We ran DFT (LDA) on HfVO₄ in #4 (NM calculation) (remark: doubtful: it includes the strain energy of another functional's geometry) and found that its energy relative to the ferromagnetic start is 96.30 meV per V atom.
When ZrVO₄ in #26 (NM calculation) is calculated with rev-vdW-DF2+U (remark: doubtful: it includes the strain energy of another functional's geometry), the energy relative to the ferromagnetic start is 576.8 meV per V atom.
We ran vdW-DF-cx on VTaSe₄ in #187 (NM calculation) (remark: doubtful: it includes the strain energy of another functional's geometry) and found that its energy relative to the ferromagnetic start is 71.61 meV per V atom.
When PbVO3 in P4mm (no spin) is calculated with DFT-r2SCAN (remark: doubtful: it includes the strain energy of another functional's geometry), the energy relative to the ferromagnetic start is 227.0 meV per V atom.
When VO₂ in #139 (NM calculation) is calculated with TPSS (remark: doubtful: it includes the strain energy of another functional's geometry), the energy relative to the ferromagnetic start is 100.7 meV per V atom.
When SbVS₄ in #194 (NM calculation) is calculated with vdW-DF-cx (remark: doubtful: it includes the strain energy of another functional's geometry), the energy relative to the ferromagnetic start is 54.20 meV per V atom.
When α-VSO₅ in #85 (NM calculation) is calculated with r2SCAN+rVV10 (remark: doubtful: it includes the strain energy of another functional's geometry), the energy relative to the ferromagnetic start is 683.2 meV per V atom.
We ran MS2 on HfNbV2O8 in C2/m (spins alternating (110) planes) (remark: doubtful: it includes the strain energy of another functional's geometry) and found that its energy relative to the ferromagnetic start is 76.03 meV per V atom.
We ran DFT (LDA) on HfWV2O8 in Cmmm (spins alternating (001) planes) (remark: doubtful: it includes the strain energy of another functional's geometry) and found that its energy relative to the ferromagnetic start is 88.06 meV per V atom.
We ran DFT (LDA) on orthorhombic PVO₄ in #63 (NM calculation) (remark: doubtful: it includes the strain energy of another functional's geometry) and found that its energy relative to the ferromagnetic start is 141.7 meV per V atom.
We ran DFT (LDA) on VSnS₄ in #156 (alternating spin-up and spin-down (101̄0) planes) (remark: doubtful: it includes the strain energy of another functional's geometry) and found that its energy relative to the ferromagnetic start is 68.10 meV per V atom.
When BiVS4 in P-6m2 (no spin) is calculated with PBE+D3(BJ), the energy relative to the ferromagnetic start is 25.40 meV per V atom.
When karelianite (V₂O₃) (NM calculation) is calculated with DFT-r2SCAN (remark: doubtful: it includes the strain energy of another functional's geometry), the energy relative to the ferromagnetic start is 410.8 meV per V atom.
We ran DFT-PBEsol on YScV2O6 in P-3m1 (no spin) (remark: doubtful: it includes the strain energy of another functional's geometry) and found that its energy relative to the ferromagnetic start is 249.1 meV per V atom.
When cubic SrVO₃ (NM calculation) is calculated with SCAN (remark: doubtful: it includes the strain energy of another functional's geometry), the energy relative to the ferromagnetic start is 58.90 meV per V atom.